First-principles data

Ge3Sb2SeS2Te3 (Cm, no. 8) / PET-MAD-S 1.6 (machine-learned potential) / E_f -0.09 eV atom⁻¹
3R-NbS2, freestanding sheet, thickness 1 layer / MACE-MPA-0 (machine-learned potential) (remark: doubtful: it includes the strain energy of another functional's geometry) / E_f -1.02 eV atom⁻¹
TiAl (C2/m) / DFT (PBE) (remark: doubtful: it includes the strain energy of another functional's geometry) / E_f -0.34 eV atom⁻¹ [observed: TiAl (P4/mmm): formation enthalpy = -75 kJ/mol (298 K)]
Ti2VN3 (I4/mmm, no. 139) / DFT (PBEsol) / E_f -1.71 eV atom⁻¹
Ti3Cr2N5 (R-3m, no. 166) / DFT (PBE) (remark: not the ground state) / E_f -1.18 eV atom⁻¹
In2Sb2Se3Te3 (Cm, no. 8) / DFT-LDA (remark: doubtful: it includes the strain energy of another functional's geometry) / E_f -0.29 eV atom⁻¹
RuAg2 (Fm-3m, no. 225) / DFT (PBEsol) (remark: doubtful: it includes the strain energy of another functional's geometry) / E_f 1.18 eV atom⁻¹
HfTiZr2O8 (C222, no. 21) / DFT (r2SCAN) (remark: doubtful: it includes the strain energy of another functional's geometry) / E_f -3.67 eV atom⁻¹